First-principles data

1. Rh in Fm-3m, cleavage fracture on a (111) plane decorated with Li_Rh substitutional defects, 4.0 Li per nm² or 1 per 4 primitive cells of the plane, neutral cell, cut between atomic planes 2.19 Å apart: PBEsol on rescaled r2SCAN geometries (remark: not checked against measurements; may be of another magnetic state) change in the rigid work of separation per Li atom (from the pure crystal's) -0.37 eV, peak traction (in rigid separation, estimated at r2SCAN's peak opening) 34.4 GPa, relative change in the peak traction (from the pure crystal's, estimated at r2SCAN's peak opening) -9.1 %